Computed values

Ni3H2Se in P4/nmm, tetragonal
functional: r2SCAN
computed bandgap energy: 0.00 eV

Al3Re5 in P4/mmm, tetragonal
functional: r2SCAN
remark: the magnetic order is undecided
maximum local magnetic moment: 0.53 Bohr magnetons
magnetization: 0.08 T
magnitude of the spin polarization at the Fermi level: 10 %
energy by which FM order is favored over the best competing order: 0.0 meV per magnetic atom

GaZnLi2 in P-43m, cubic
functional: r2SCAN
ΔHf: -0.29 eV/atom

TiMgCu2O4 in C2/m, monoclinic, temperature: 300
functional: r²SCAN+U
κL along c at 300 K (r2SCAN+U, phonon BTE): 6.26 W/(m·K)

Al3InSb4 in I-42m, tetragonal
functional: r2SCAN
atomic volume: 30.8 Å3/atom

NiCo (112) in I41/amd, tetragonal
functional: r2SCAN
specific surface energy: 2.26 J m-2

TbB2C in Pbam
functional: r2SCAN
remark: 4f moments left out
magnetization M: 0.00 Bohr magnetons per atom

GaP in R3m
functional: r2SCAN
ΔHf: -0.52 eV/atom
measured: GaP (sphalerite, F-43m): formation enthalpy -24.8 kcal/mol (298 K, from cell with red phosphorus, emf)